Within LAK ΔSCF on r2SCAN geometries, an In atom (with a share of the trapped electrons; neighbours O at 2.06, 2.13 and 2.22 Å; nearest metal Zn at 2.92 Å; 5.11 Å from the defect) at interstitial H (charge -1; as a hydroxyl; nearest metals Zn at 2.3 Å, In at 2.6 Å, In at 2.7 Å, In at 2.8 Å and Ga at 2.9 Å) in amorphous InGaZnO4 of low density (4.75 g/cm³) (remark: not checked against measurements; a learned potential made the glass; metals trap two of the electrons, and in HSE06 such forms are almost never as stable as charge +1; includes a lasting rearrangement of the glass; without the cell's charged background, about 0.2 eV higher per unit of positive charge) is found to have a ΔE_B(In 3d) with respect to the pristine-film In average of -0.47 eV.